Relaxed structures from a DFT study of interstitial N at the threading mixed (a+c) dislocation in GaN (P63mc)

They can include metastable forms and reference structures, such as a clean host or a free molecule. Learned potentials proposed many of the starting structures, and made any amorphous part.

The defect in the dipole's cell (Ga336N337, charge +1), relaxed in r2SCAN:
673
Lattice="19.2073 -19.3712 2.4399 18.9034 19.3712 -3.2153 0 0 10.3674" pbc="T T T"
N 21.731 9.214 -1.774
N 17.015 11.965 -1.84
N 23.362 11.995 -1.792
N 15.634 14.797 -1.775
N 20.208 11.975 -1.747
N 18.801 14.754 -1.644
N 21.961 14.762 -1.631
Ga 28.045 7.461 -1.518
Ga 13.725 10.117 -1.506
Ga 15.313 7.27 -1.363
Ga 26.462 10.171 -1.377
N 20.656 17.538 -1.426
N 17.493 17.56 -1.433
Ga 16.93 10.095 -1.251
Ga 15.42 12.912 -1.269
Ga 24.92 7.43 -1.207
Ga 23.317 10.161 -1.179
Ga 24.958 12.922 -1.186
Ga 26.62 4.723 -1.139
Ga 18.561 7.341 -1.133
Ga 21.766 7.391 -1.085
Ga 20.14 10.127 -1.139
Ga 18.623 12.888 -1.109
Ga 21.805 12.908 -1.082
Ga 17.247 15.683 -0.974
Ga 20.331 4.616 -0.915
Ga 23.503 4.662 -0.946
Ga 20.409 15.672 -0.927
Ga 28.598 2.072 -0.802
Ga 25.424 1.949 -0.708
Ga 19.111 18.449 -0.707
Ga 35.324 0.953 -0.638
Ga 32.132 1.176 -0.644
Ga 19.126 1.828 -0.63
Ga 22.274 1.885 -0.643
Ga 27.225 -0.73 -0.378
N 32.606 4.817 -0.397
Ga 24.14 -0.846 -0.345
N 7.082 4.654 -0.276
Ga 12.848 0.543 -0.13
Ga 34.161 3.749 -0.129
N 10.357 4.584 -0.104
N 8.867 7.41 -0.051
Ga 9.884 0.849 0.031
Ga 6.736 0.921 0.04
Ga 3.573 0.926 0.051
N 10.54 10.207 0.127
N 29.532 4.833 0.247
N 12.128 7.321 0.24
Ga 16.789 -3.798 0.307
Ga 5.447 3.704 0.264
Ga 8.656 3.673 0.336
Ga 28.093 -6.33 0.374
N 31.741 -4.52 0.353
N 13.728 4.403 0.417
N 27.978 7.488 0.423
Ga 7.214 6.48 0.46
N 13.755 10.144 0.463
Ga 11.929 3.578 0.565
Ga 31.199 4.219 0.649
N 15.343 7.266 0.608
N 26.414 10.193 0.567
N 12.21 -4.768 0.72
Ga 10.431 6.418 0.654
N 24.897 7.423 0.739
N 16.941 10.107 0.713
N 15.414 12.942 0.695
Ga 15.405 -6.588 0.824
Ga 30.315 -3.354 0.793
N 26.593 4.697 0.803
N 18.577 7.324 0.83
N 20.133 10.132 0.817
N 23.292 10.171 0.771
N 18.604 12.911 0.85
N 24.909 12.954 0.763
N 10.654 -7.434 0.877
Ga 31.404 -6.397 0.865
N 17.13 4.499 0.929
Ga 29.601 6.642 0.874
N 21.767 7.376 0.868
Ga 12.099 9.195 0.898
N 21.772 12.932 0.871
N 33.546 -1.692 1.003
N 20.361 4.581 1.044
N 23.521 4.629 1.005
Ga 13.682 6.283 1.035
N 17.177 15.716 0.984
N 20.355 15.707 1.028
N 30.48 -1.392 1.136
Ga 28.024 9.292 1.054
Ga 13.75 12.008 1.14
N 7.566 -7.382 1.231
Ga 13.852 -4.058 1.181
N 28.718 2.015 1.158
Ga 15.306 9.149 1.216
N 19.054 18.491 1.246
Ga 12.286 -6.579 1.327
N 9.237 -4.661 1.262
Ga 33.33 -3.59 1.325
N 35.344 1.006 1.322
N 32.135 1.219 1.316
N 16.006 1.64 1.347
N 19.161 1.782 1.329
N 22.326 1.841 1.315
N 25.504 1.889 1.25
Ga 26.504 6.544 1.306
Ga 24.89 9.256 1.338
Ga 28.187 3.849 1.385
Ga 16.965 6.39 1.413
Ga 18.534 9.189 1.417
Ga 16.977 11.963 1.379
Ga 23.36 11.996 1.443
Ga 10.703 -9.234 1.491
N 6.181 -4.602 1.494
Ga 23.376 6.486 1.515
Ga 21.734 9.226 1.458
Ga 20.188 11.973 1.481
Ga 15.514 14.772 1.454
N 11.204 -1.98 1.558
N 21.067 -0.958 1.648
N 24.226 -0.907 1.61
N 27.38 -0.82 1.567
Ga 15.595 3.512 1.583
Ga 20.199 6.449 1.55
Ga 18.747 14.738 1.584
Ga 21.931 14.749 1.601
N 8.067 -1.842 1.681
N 14.757 -1.364 1.697
N 17.893 -1.055 1.714
Ga 35.173 -0.881 1.746
Ga 18.806 3.652 1.741
Ga 25.13 3.747 1.671
Ga 9.177 -6.498 1.775
Ga 10.84 -3.818 1.845
N 4.912 -1.825 1.761
Ga 32.07 -0.686 1.841
N 12.83 0.576 1.8
Ga 21.992 3.705 1.762
N 34.115 3.801 1.807
Ga 17.446 17.527 1.791
Ga 20.619 17.515 1.802
N 23.035 -3.7 1.924
N 26.276 -3.656 1.949
N 19.873 -3.746 2.007
N 6.761 0.95 1.995
N 9.899 0.892 1.983
N 3.598 0.95 2.007
Ga 23.963 0.967 2.031
Ga 27.175 1.066 1.971
N 23.069 -14.717 2.123
Ga 7.783 -3.701 2.132
Ga 17.662 0.832 2.097
Ga 20.796 0.916 2.067
Ga 30.481 1.905 2.122
Ga 33.817 1.938 2.108
N 19.894 -14.725 2.187
N 21.628 -6.483 2.176
N 24.827 -6.446 2.159
N 16.772 -3.881 2.244
Ga 14.652 0.58 2.244
N 5.472 3.73 2.223
N 21.631 -11.977 2.266
N 24.832 -11.956 2.254
N 23.275 -9.215 2.258
N 26.496 -9.186 2.323
N 28.079 -6.424 2.317
Ga 4.658 -3.684 2.257
Ga 25.864 -1.77 2.341
Ga 28.963 -1.76 2.309
N 8.687 3.71 2.299
N 16.77 -14.679 2.379
N 18.473 -11.978 2.424
N 20.096 -9.248 2.351
N 18.479 -6.538 2.361
Ga 19.542 -1.881 2.427
Ga 22.699 -1.83 2.365
Ga 12.876 -1.392 2.4
Ga 9.711 -0.995 2.383
N 7.238 6.502 2.421
Ga 19.608 -18.453 2.523
N 29.716 -3.767 2.542
Ga 16.384 -2.036 2.525
Ga 3.366 -0.917 2.492
Ga 6.532 -0.921 2.451
N 11.961 3.606 2.523
N 31.049 3.782 2.46
N 16.947 -9.256 2.608
Ga 24.679 -4.565 2.642
N 10.467 6.441 2.621
Ga 21.477 -15.681 2.722
N 15.351 -11.927 2.738
Ga 21.491 -4.617 2.674
Ga 11.564 1.707 2.715
Ga 2.048 1.849 2.732
Ga 8.388 1.828 2.727
Ga 5.217 1.86 2.712
Ga 18.335 -15.687 2.831
Ga 23.242 -7.359 2.835
N 15.348 -6.561 2.763
N 31.409 -6.375 2.808
Ga 18.389 -4.683 2.846
Ga 27.959 -4.549 2.803
N 29.551 6.545 2.812
Ga 20.065 -12.922 2.936
Ga 23.227 -12.9 2.851
Ga 21.702 -10.149 2.932
Ga 24.88 -10.115 2.912
Ga 20.093 -7.409 2.94
Ga 26.443 -7.321 2.898
Ga 7.102 4.626 2.946
Ga 32.694 4.658 2.87
N 12.125 9.203 2.871
N 13.797 -9.238 3.002
N 13.735 -3.778 2.998
N 13.738 6.3 3.013
N 27.98 9.25 2.994
Ga 18.557 -10.169 3.109
Ga 28.092 -10.104 3.053
Ga 10.361 4.54 3.109
N 13.748 12.049 3.111
Ga 16.941 -12.9 3.167
N 12.214 -11.89 3.194
Ga 16.976 -7.439 3.225
Ga 29.714 -7.288 3.191
N 26.455 6.493 3.249
Ga 8.855 7.393 3.166
N 15.328 9.161 3.186
N 12.224 -6.524 3.267
Ga 15.323 -4.723 3.321
N 33.179 -3.568 3.254
N 28.101 3.749 3.329
N 24.865 9.236 3.284
Ga 10.501 10.207 3.342
N 16.988 11.982 3.345
Ga 15.427 -10.135 3.437
N 10.646 -9.202 3.433
N 16.988 6.376 3.378
Ga 12.085 7.3 3.45
N 18.546 9.189 3.377
N 21.727 9.216 3.41
N 20.197 11.982 3.437
N 23.357 11.997 3.392
N 15.512 14.824 3.417
Ga 31.428 -4.494 3.464
N 15.537 3.522 3.523
Ga 29.675 4.776 3.523
N 20.189 6.427 3.506
N 23.345 6.455 3.464
N 18.76 14.763 3.543
Ga 13.857 -12.77 3.586
N 25.065 3.698 3.615
N 21.946 14.765 3.554
Ga 13.849 -7.441 3.662
N 9.116 -6.457 3.718
N 35.108 -0.833 3.699
N 18.766 3.622 3.699
N 21.943 3.664 3.714
Ga 13.759 4.418 3.651
Ga 28.042 7.462 3.67
Ga 13.701 10.146 3.666
N 17.46 17.566 3.748
N 10.744 -3.734 3.78
N 32.048 -0.616 3.774
Ga 15.307 7.28 3.818
Ga 26.46 10.172 3.808
N 20.642 17.539 3.758
Ga 12.276 -10.096 3.86
N 27.058 1.01 3.916
N 30.288 1.368 3.943
Ga 16.918 10.106 3.93
Ga 15.379 12.931 3.908
Ga 12.359 -4.722 3.967
N 17.612 0.79 4.046
N 20.738 0.866 4.019
N 23.887 0.914 3.983
Ga 26.614 4.726 4.047
Ga 24.918 7.432 3.977
Ga 20.134 10.131 4.044
Ga 23.314 10.163 4.005
Ga 24.955 12.923 3.998
Ga 10.719 -7.409 4.122
N 7.714 -3.651 4.078
N 33.82 2.053 4.06
Ga 17.083 4.552 4.142
Ga 18.558 7.345 4.05
Ga 21.764 7.392 4.098
Ga 18.606 12.894 4.074
Ga 21.799 12.91 4.101
N 4.599 -3.644 4.208
Ga 33.464 -1.763 4.207
N 28.888 -1.711 4.228
N 14.613 0.551 4.177
Ga 23.502 4.659 4.237
Ga 17.184 15.69 4.196
N 22.635 -1.885 4.316
N 25.785 -1.828 4.284
N 12.822 -1.321 4.335
N 9.651 -0.942 4.342
Ga 20.331 4.616 4.268
Ga 20.388 15.674 4.255
N 19.486 -1.939 4.38
N 3.309 -0.875 4.446
N 6.472 -0.874 4.407
Ga 28.569 2.089 4.385
N 19.63 -18.421 4.479
Ga 7.589 -7.377 4.473
Ga 9.265 -4.684 4.507
N 16.379 -2.116 4.475
Ga 22.28 1.877 4.539
Ga 25.428 1.938 4.472
Ga 19.094 18.449 4.474
N 21.427 -4.664 4.624
N 24.613 -4.612 4.594
Ga 30.277 -0.525 4.612
Ga 35.337 0.954 4.551
Ga 32.213 1.196 4.578
Ga 15.98 1.715 4.57
Ga 19.128 1.827 4.553
N 21.493 -15.657 4.676
Ga 6.17 -4.615 4.731
N 27.853 -4.562 4.74
N 11.501 1.793 4.673
N 1.997 1.891 4.686
N 5.172 1.901 4.667
N 8.348 1.878 4.684
N 18.334 -15.655 4.781
N 23.236 -12.883 4.807
N 23.221 -7.38 4.79
N 18.305 -4.746 4.791
Ga 11.15 -2.067 4.792
Ga 24.177 -0.872 4.835
Ga 27.286 -0.762 4.792
N 32.549 4.746 4.799
N 20.054 -12.907 4.886
N 21.686 -10.149 4.884
N 24.888 -10.111 4.871
N 20.044 -7.434 4.888
N 26.451 -7.334 4.863
Ga 8.034 -1.874 4.909
Ga 14.728 -1.283 4.933
Ga 17.868 -0.994 4.936
Ga 21.032 -0.92 4.874
N 7.083 4.657 4.909
N 28.119 -10.095 5.02
Ga 4.88 -1.846 4.99
N 16.899 -12.891 5.111
N 18.517 -10.175 5.055
Ga 22.986 -3.67 5.15
Ga 12.848 0.544 5.054
Ga 34.16 3.751 5.065
N 10.357 4.587 5.081
N 8.87 7.42 5.135
Ga 18.088 -17.519 5.239
N 16.902 -7.48 5.168
N 29.73 -7.269 5.164
Ga 19.849 -3.709 5.239
Ga 26.168 -3.611 5.164
Ga 9.883 0.85 5.215
Ga 3.574 0.926 5.235
Ga 6.736 0.922 5.224
N 15.201 -4.817 5.259
Ga 29.448 -3.549 5.294
N 10.543 10.239 5.317
Ga 19.948 -14.761 5.421
Ga 23.106 -14.745 5.352
N 15.359 -10.176 5.38
Ga 21.62 -6.46 5.409
Ga 24.798 -6.418 5.384
N 31.387 -4.408 5.396
Ga 5.447 3.706 5.448
N 12.126 7.329 5.425
N 13.759 -12.876 5.526
Ga 21.66 -11.989 5.499
Ga 24.841 -11.967 5.481
Ga 23.277 -9.208 5.486
Ga 16.789 -3.799 5.491
Ga 8.656 3.675 5.52
N 29.564 4.793 5.454
Ga 16.841 -14.74 5.613
Ga 20.119 -9.243 5.587
Ga 26.478 -9.179 5.55
N 13.771 -7.483 5.602
Ga 18.495 -6.513 5.603
Ga 28.021 -6.37 5.553
N 13.727 4.406 5.6
Ga 7.216 6.485 5.643
N 27.988 7.473 5.608
N 13.751 10.151 5.638
Ga 18.52 -12.001 5.662
Ga 11.929 3.58 5.748
N 12.212 -10.141 5.799
Ga 10.431 6.423 5.838
N 15.341 7.269 5.79
N 26.418 10.188 5.751
Ga 16.987 -9.275 5.852
N 12.209 -4.769 5.904
Ga 31.183 4.043 5.916
N 24.899 7.423 5.922
N 16.94 10.108 5.894
N 15.422 12.947 5.878
N 24.912 12.952 5.946
Ga 15.402 -11.987 5.987
Ga 15.403 -6.589 6.009
Ga 31.317 -6.282 5.974
N 26.595 4.697 5.989
N 18.575 7.325 6.012
N 20.133 10.133 6
N 23.293 10.17 5.954
N 18.606 12.913 6.034
N 10.653 -7.435 6.061
N 17.127 4.5 6.111
Ga 29.613 6.611 6.06
N 21.765 7.378 6.051
Ga 12.095 9.205 6.08
N 21.774 12.931 6.054
Ga 13.852 -9.27 6.247
N 33.471 -1.693 6.168
N 20.356 4.584 6.227
N 23.514 4.635 6.187
Ga 13.68 6.286 6.218
Ga 28.029 9.281 6.237
N 17.2 15.726 6.156
N 20.362 15.709 6.209
N 28.627 2.014 6.323
Ga 13.771 11.992 6.312
Ga 12.281 -11.93 6.437
N 7.564 -7.382 6.415
N 9.235 -4.661 6.446
Ga 13.851 -4.058 6.365
Ga 33.103 -3.585 6.425
N 25.461 1.904 6.428
Ga 15.308 9.149 6.398
N 19.06 18.493 6.428
Ga 12.286 -6.58 6.512
N 30.263 -0.531 6.536
N 35.34 1.014 6.512
N 32.216 1.308 6.504
N 16.002 1.641 6.531
N 19.153 1.783 6.511
N 22.308 1.847 6.495
Ga 26.507 6.543 6.489
Ga 24.892 9.256 6.521
Ga 28.186 3.842 6.584
Ga 16.964 6.39 6.596
Ga 18.535 9.189 6.6
Ga 21.734 9.227 6.641
Ga 16.984 11.959 6.563
Ga 23.362 11.995 6.626
Ga 15.568 14.775 6.624
Ga 10.703 -9.234 6.676
N 6.175 -4.601 6.679
N 11.202 -1.98 6.742
N 27.279 -0.782 6.728
Ga 20.197 6.45 6.733
Ga 23.374 6.49 6.698
Ga 20.19 11.972 6.664
N 21.051 -0.956 6.829
N 24.189 -0.896 6.786
Ga 15.593 3.513 6.766
Ga 18.761 14.739 6.764
Ga 21.936 14.749 6.784
N 4.906 -1.824 6.945
N 8.064 -1.841 6.865
N 14.754 -1.365 6.879
N 17.885 -1.055 6.897
Ga 35.135 -0.879 6.92
Ga 18.803 3.653 6.924
Ga 21.986 3.709 6.944
Ga 25.12 3.757 6.853
Ga 9.176 -6.498 6.958
Ga 10.839 -3.818 7.029
Ga 32.085 -0.641 7.018
N 12.829 0.577 6.983
N 34.135 3.838 7.001
Ga 17.458 17.531 6.974
Ga 20.624 17.517 6.985
N 22.999 -3.698 7.106
N 26.157 -3.625 7.107
Ga 27.104 1.08 7.148
N 18.038 -17.469 7.193
N 19.858 -3.747 7.19
N 29.356 -3.456 7.159
N 9.897 0.892 7.167
Ga 20.784 0.918 7.25
N 3.597 0.95 7.191
N 6.76 0.95 7.178
Ga 23.934 0.973 7.209
Ga 30.316 1.401 7.163
N 23.07 -14.716 7.308
N 24.819 -6.44 7.344
Ga 7.779 -3.701 7.316
Ga 28.924 -1.647 7.341
Ga 17.656 0.832 7.28
Ga 33.827 1.984 7.318
N 19.893 -14.725 7.371
N 24.834 -11.951 7.44
N 23.274 -9.215 7.441
N 21.622 -6.485 7.362
N 16.766 -3.883 7.428
Ga 4.65 -3.684 7.44
Ga 14.649 0.58 7.428
N 5.473 3.732 7.406
N 21.63 -11.977 7.45
N 20.093 -9.251 7.535
N 26.499 -9.166 7.517
N 18.474 -6.542 7.546
N 28.072 -6.355 7.524
Ga 22.676 -1.828 7.544
Ga 25.813 -1.755 7.52
N 8.687 3.712 7.482
N 16.763 -14.68 7.558
N 18.468 -11.981 7.607
Ga 19.532 -1.882 7.61
Ga 12.873 -1.391 7.583
Ga 9.709 -0.994 7.567
Ga 6.529 -0.921 7.635
N 7.241 6.509 7.604
Ga 19.612 -18.454 7.708
Ga 16.378 -2.037 7.708
Ga 3.359 -0.917 7.675
N 11.961 3.607 7.707
N 31.069 3.745 7.74
N 16.938 -9.266 7.793
Ga 24.631 -4.561 7.822
Ga 27.883 -4.408 7.826
N 10.467 6.445 7.805
Ga 21.477 -15.681 7.906
N 15.331 -11.952 7.926
N 15.345 -6.565 7.947
Ga 21.472 -4.619 7.857
Ga 11.563 1.708 7.899
Ga 8.387 1.829 7.911
Ga 2.047 1.85 7.916
Ga 5.216 1.861 7.896
Ga 18.333 -15.686 8.015
Ga 23.228 -12.897 8.036
Ga 23.242 -7.36 8.017
N 31.41 -6.305 7.976
Ga 18.38 -4.686 8.03
Ga 32.679 4.687 8.039
N 29.55 6.548 7.995
Ga 20.064 -12.921 8.119
Ga 21.701 -10.149 8.116
Ga 24.884 -10.105 8.096
Ga 20.09 -7.412 8.124
Ga 26.456 -7.286 8.078
Ga 7.103 4.629 8.129
N 12.133 9.205 8.054
Ga 28.096 -10.088 8.234
N 13.793 -9.245 8.186
N 13.733 -3.781 8.183
N 13.74 6.298 8.196
N 27.98 9.25 8.177
Ga 18.554 -10.171 8.293
Ga 10.36 4.541 8.293
Ga 8.857 7.399 8.349
N 13.807 12.001 8.281
Ga 16.936 -12.902 8.352
N 12.208 -11.901 8.374
Ga 16.971 -7.447 8.409
Ga 29.701 -7.237 8.356
N 33.227 -3.552 8.409
N 26.457 6.491 8.433
N 15.344 9.144 8.368
N 12.223 -6.527 8.451
Ga 15.319 -4.726 8.506
N 28.102 3.735 8.525
N 24.867 9.235 8.467
Ga 10.51 10.206 8.525
Ga 15.417 -10.152 8.621
N 10.647 -9.207 8.617
N 16.993 6.37 8.561
N 23.346 6.456 8.648
Ga 12.086 7.298 8.634
N 18.554 9.182 8.56
N 15.537 3.522 8.706
Ga 29.687 4.757 8.671
N 20.192 6.426 8.689
Ga 13.828 -12.82 8.764
Ga 13.847 -7.447 8.846
Ga 31.686 -4.587 8.799
N 25.064 3.704 8.799
Ga 13.759 4.416 8.835
N 9.118 -6.459 8.901
N 35.121 -0.832 8.874
N 32.071 -0.663 8.946
N 18.767 3.622 8.883
N 21.942 3.668 8.898
Ga 12.275 -10.108 9.045
N 10.744 -3.736 8.963
N 27.052 1.028 9.113
N 30.227 1.206 9.109
Ga 12.358 -4.725 9.15
N 17.61 0.791 9.23
N 20.735 0.87 9.204
N 23.877 0.931 9.166
Ga 10.72 -7.413 9.305
N 7.715 -3.652 9.261
N 28.704 -1.777 9.315
N 33.782 2.042 9.275
Ga 17.084 4.549 9.327
N 4.602 -3.645 9.39
Ga 33.5 -1.759 9.414
N 14.612 0.551 9.36
N 22.617 -1.879 9.499
N 25.727 -1.784 9.478
N 12.822 -1.321 9.518
N 9.652 -0.943 9.526
N 19.479 -1.937 9.564
N 3.311 -0.875 9.628
N 6.473 -0.874 9.59
N 19.628 -18.421 9.664
Ga 7.591 -7.38 9.656
Ga 9.266 -4.686 9.69
N 16.377 -2.116 9.658
Ga 30.271 -0.702 9.722
N 21.426 -4.661 9.81
N 24.609 -4.595 9.786
N 27.872 -4.174 9.757
Ga 15.979 1.716 9.754
N 21.496 -15.656 9.859
Ga 6.172 -4.616 9.915
N 11.501 1.792 9.857
N 1.995 1.89 9.87
N 5.171 1.9 9.851
N 8.348 1.877 9.867
N 18.339 -15.652 9.965
N 23.243 -12.876 9.991
N 23.235 -7.371 9.974
N 26.501 -7.251 10.048
N 18.306 -4.744 9.975
Ga 11.151 -2.068 9.975
N 20.06 -12.903 10.069
N 21.694 -10.144 10.068
N 24.905 -10.086 10.056
N 20.051 -7.431 10.072
N 28.792 -3.049 10.094
Ga 8.035 -1.875 10.092
Ga 14.726 -1.283 10.118
Ga 17.864 -0.993 10.12
Ga 21.021 -0.915 10.059
N 18.523 -10.169 10.238
N 28.127 -10.079 10.202
Ga 4.882 -1.846 10.173
N 16.91 -12.877 10.294
N 29.779 -7.233 10.338
Ga 22.978 -3.66 10.335
Ga 26.128 -3.544 10.349
Ga 18.087 -17.518 10.422
N 16.906 -7.475 10.351
N 15.203 -4.816 10.443
Ga 19.847 -3.707 10.424
Ga 23.11 -14.741 10.536
Ga 19.952 -14.759 10.604
N 15.365 -10.165 10.561
Ga 21.626 -6.456 10.592
Ga 24.806 -6.396 10.571
N 13.767 -12.848 10.702
Ga 21.665 -11.985 10.683
Ga 24.849 -11.954 10.664
Ga 23.284 -9.2 10.671
Ga 26.497 -9.148 10.732
Ga 16.855 -14.723 10.802
Ga 18.528 -11.994 10.846
Ga 20.124 -9.239 10.771
N 13.773 -7.481 10.786
Ga 18.499 -6.511 10.785
N 12.212 -10.138 10.984
Ga 16.992 -9.269 11.034
Ga 15.408 -11.975 11.162
Ga 13.853 -9.269 11.429
Ga 12.281 -11.929 11.617
N 18.03 -17.469 12.377
